DFT results

With DFT (PBEsol), we obtain for the monoclinic GaAlNSb(0 1 0) surface [Cc] (thickness t = 7.5 Å) an IP of 4.48 eV.